DFT-HSE06 gives V$_2$Zn$_2$O$_7$ [P-1] a theoretical band gap E$_g$ of 4.13 eV.